Ta at the Σ3 (111)[1-10] symmetric tilt grain boundary (coherent twin) in fcc Ir, substituting for Ir, 5.21 solute atoms per nm² by PBEsol + SOC + Landauer transport (remark: the same calculation in r2SCAN missed its lab check on pure metals' clean boundaries; may not be converged) → solute-induced increase in specific grain boundary resistance 0.295 fΩ m², RA product 0.433 fΩ m², mean reflection coefficient for electrons 44.0 %, Landauer conductance divided by cross-sectional area 1.018 ×10¹⁵ S/m²
Mo solute at the fcc Rh Σ7 (321)[-111] STGB, occupying Rh lattice sites, 3.7 solutes per nm² by PBEsol + Landauer transport (remark: the same calculation in r2SCAN missed its lab check on pure metals' clean boundaries; the solute hardly binds there; the solute's site lies off the boundary plane; may not be converged) → solute-induced increase in specific grain boundary resistance 0.157 fΩ m², RA product 0.664 fΩ m², mean reflection coefficient for electrons 60.4 %, Landauer conductance divided by cross-sectional area 0.9095 ×10¹⁵ S/m²
Zn at the Σ9 (114)[1-10] symmetric tilt grain boundary in bcc W, substituting for W, 2.35 solute atoms per nm² by r²SCAN + Landauer transport (remark: this method missed its lab check on pure metals' clean boundaries; may not be converged) → solute-induced increase in specific grain boundary resistance -0.020 fΩ m², RA product 1.30 fΩ m², mean reflection coefficient for electrons 53.1 %, Landauer conductance divided by cross-sectional area 0.4074 ×10¹⁵ S/m²
Al impurity at the Σ19 (331)/[1-10] symmetric tilt boundary of fcc Cu, occupying Cu lattice sites, 0.9 solutes per nm² by LAK + Landauer transport (remark: the same calculation in r2SCAN missed its lab check on pure metals' clean boundaries; may not be converged) → solute-induced increase in specific grain boundary resistance 0.014 fΩ m², RA product 0.278 fΩ m², mean reflection coefficient for electrons 24.3 %, Landauer conductance divided by cross-sectional area 0.8735 ×10¹⁵ S/m²
F guest atoms at the symmetric (11-22)[1-100] tilt boundary of hcp Ru, occupying Ru lattice sites, 1.06 solutes per nm² by r²SCAN + Landauer transport (remark: this method missed its lab check on pure metals' clean boundaries; may not be converged) → solute-induced increase in specific grain boundary resistance 0.094 fΩ m², RA product 0.486 fΩ m², mean reflection coefficient for electrons 45.0 %, Landauer conductance divided by cross-sectional area 0.9253 ×10¹⁵ S/m²